Crystal	Symmetry	Case	Method	Remark	Result
an O vacancy with added NH near the interface of amorphous HfO2 on amorphous InGa3Zn2O8	-	0.2 Å into the amorphous HfO2 from interface 1	HSE06 hybrid DFT	one site in one model	net spin moment (charge state 0) 0.00 μB
SiO₂(0001) (α-quartz, 9.7 geminal SiOH/nm²)	-	etch step (*O)2SiF2 + H2O(g) + H2O(g) → (*O)SiF2(OH) + *OH + H2O(g) (H2O breaking the Si-O back bond, with a second H2O as the proton's relay), 1.44 nm² slab model	r²SCAN+rVV10	-	highest occupied level of the slab (before the step, relative to vacuum) -8.17 eV; lowest unoccupied level of the slab (before the step, relative to vacuum) -1.95 eV; change in the cell's outward dipole (at the transition state, from the surface before the step) 0.35 e Å
slab model of the orthorhombic Pca21 ZrO₂ (101) surface (free-standing, 8 cation layers)	-	P ∥ c, 1 × (O → NH) per face, 37 Å² cell	r²SCAN+rVV10	not checked against measurements; it may have no barrier to the lower form; only metastable	polar displacement in the film's middle as a share of the bulk's (along the bulk's direction) 55 %; polar displacement of the cations relative to the anions in the film's middle (in-plane magnitude) 0.164 Å; polar displacement of the cations relative to the anions in the film's middle (toward the positive face) 0.065 Å
wurtzite CdS	P63mc	Ge on Cd's site	DD-RSH-CAM	a further charge may be stable	highest stable charge 2 e; lowest stable charge 0.00 e
Hf2Si	I4/mcm	-	DFT (PBEsol)	not checked against measurements	Fermi surface area summed over both spins 16.4 Å⁻²; mean Fermi velocity 5.01 ×10⁵ m/s; density of states at the Fermi level 0.431 states/(eV atom)
CH₂NH* → CHNH* + H* on C49 TiSi₂(021) (Si-terminated, a < c < b setting)	-	-	harmonic transition-state theory on r²SCAN+rVV10//rev-vdW-DF2	the same calculation in rev-vdW-DF2 missed its lab check on barriers; the surface itself rearranges	log10 of the forward rate constant in s⁻¹ (200 °C) 5.5; log10 of the forward rate constant in s⁻¹ (300 °C) 6.8; log10 of the forward rate constant in s⁻¹ (400 °C) 7.8
TiO₂ in the rutile structure	-	(100) film at -1% biaxial strain, space group Pnnm	DD-PBE0 on r²SCAN+rVV10 geometries	not checked against measurements	calculated band gap 3.06 eV
Al₃Sc	Pm3̄m, cubic	freestanding 0.43 nm thick membrane with (110) surface orientation, made, 3-layer slab, Al-terminated on both sides	r2SCAN meta-GGA	not checked against measurements; magnetic here, unlike the bulk, perhaps spuriously	excess energy over the bulk crystal (0 K, surplus atoms referred to Al metal) 0.667 eV/atom; excess energy per nominal surface area (0 K, surplus atoms referred to Al metal) 1.36 J/m²
wurtzite ZnO	P63mc	Al on Zn's site next to Mg on Zn's site, charge +1, atom: O with 1 Al at 1.79 Å, 1 Mg at 2.01 Å and 2 Zn at 2.05 Å, 1.8 Å from the defect	r2SCAN meta-GGA	-	Bader charge of O (ground state) -1.51 e; change in the Bader charge of O (from the perfect crystal) -0.24 e
Si(100)-(2×1), with one OH and one H on each dimer, and every OH on the same side of the row	-	F atom (in C5H2F6O2; bonded to C; one of 6 alike) of reacted hexafluoroacetylacetone (enol) (inserted into a surface Si-Si bond), coverage 0.85 per nm²	HSE06 ΔSCF on r²SCAN+rVV10 geometries	its lab check passed, but had no case like this; other products may be lower	core-level F 1s binding energy (from the vacuum level of the adsorbate-free surface, calibrated to one measured line) 692.23 eV
GaAs	F-43m	ordered alloy with C on 1 of 8 Ga sites, neutral Ga7CAs8 cell of symmetry F-43m	DFT (PBEsol)	-	mean lattice constant a (of the host's cell) 5.557 Å
gaseous CaBr⁺	-	singlet, cation of: calcium monobromide	ωB97X-D3(BJ)	-	zero-point energy 0.023 eV; harmonic wavenumber 376 cm-1